DFT-PBE run on Pt2GeSi (Pmn21), (100) slab, 3.6 Å film finished: electron work function = 4.72 eV
DFT-PBE run on Ag3Pd (Pnnm), (100) slab, 7.5 Å film finished: average nearest-neighbor distance = 2.828 angstrom, distance between the top and bottom atomic planes of the slab = 6.362 angstrom, separation of the closest pair of atoms = 2.800 angstrom
DFT-PBE run on nickeline (NiAs), (11-20) slab, 5.5 Å film finished: electron work function = 4.82 eV
DFT-PBE run on B2 MgAu (Pm-3m), neutral Au vacancy, 32-atom cell, Mg-rich finished: defect formation enthalpy ΔH_f = -0.07 eV
vdW-DF-cx run on CdPbSSe (R3m) (remark: doubtful: it includes the strain energy of another functional's geometry) finished: ΔE_f = -0.64 eV atom⁻¹
r²SCAN+D3(BJ) run on AlSb (F-43m), (110) surface, 4.4 Å film finished: ionization potential = 5.36 eV; vs observed: ionisation energy 5.22 eV (single crystal, (110) face, 2e+17 carriers per cm³, 300 K, p-type, photoemission threshold)
DFT (LDA) run on alpha-Ge, (111) slab, 9.8 Å film, hydrogen-capped finished: surface energy γ relative to the bulk crystal and gas-phase H2 = 0.275 J/m^2
DFT (r2SCAN) run on C14 Os2Y, (10-10) slab, 4.5 Å film finished: E_surf = 2.24 J/m^2